According to DFT (r2SCAN), the interface between IrSr and a-Al2O3 (remark: a learned potential made the glass; this method failed a lab check: effective work function on HfO₂) has an effective work function of the metal on the dielectric of 3.257 eV.
According to DFT (r2SCAN), the interface between crystalline Cr3Au and a-Al2O3 (remark: a learned potential made the glass; this method failed its lab check) has an effective work function of the metal on the dielectric of 4.042 eV.